1. an O vacancy near the interface of SiO2 on the polar faces of GaN, 0.7 Å into the amorphous SiO2 from interface 1, the Ga face, (0001), of GaN against SiO2, at a site bonded to 2 Ga + 1 Si: HISS (remark: one site in one model; a metastable level in HSE06; the same calculation in HSE06 missed its lab check) thermodynamic charge transition level ε(+2/+1) referenced to the GaN valence band maximum 2.51 eV, thermodynamic charge transition level ε(+1/0) referenced to the GaN valence band maximum 1.96 eV
2. interstitial H near the interface of Si3N4 with GaN of either polarity, inside the a-Si3N4 film, 1.8 Å from its boundary with nitrogen-face GaN(000-1) (interface no. 2), bonding partners 1 N at net charge +1, 1 Si at net charge -1: HISS (remark: one site in one model; its depth differs with its charge; the same calculation in HSE06 missed its lab check) thermodynamic charge transition level ε(+1/-1) referenced to the GaN valence band maximum 3.90 eV
3. V_N near the Al2O3/GaN(0001) interface, 6.2-Å depth in GaN relative to interface 2, (000-1) (N-polar) GaN face adjoining Al2O3, bonded to 4 Ga atoms: HISS (remark: one site in one model; a metastable level in HSE06; the same calculation in HSE06 missed its lab check) thermodynamic charge transition level ε(+3/+2) referenced to the GaN valence band maximum 0.81 eV, thermodynamic charge transition level ε(+2/+1) referenced to the GaN valence band maximum 0.76 eV
4. an N vacancy near the interface of pseudomorphic Al0.25Ga0.75N on GaN(0001), 6.1 Å into the Al0.25Ga0.75N from interface 1, the Ga face, (0001), of GaN against Al0.25Ga0.75N, at a site bonded to 1 Al + 3 Ga: TASK (remark: one site in one model; one charge is only metastable; the same calculation in HSE06 missed its lab check) thermodynamic charge transition level ε(+3/+1) referenced to the GaN valence band maximum -0.03 eV, thermodynamic charge transition level ε(+2/+1) referenced to the GaN valence band maximum -0.12 eV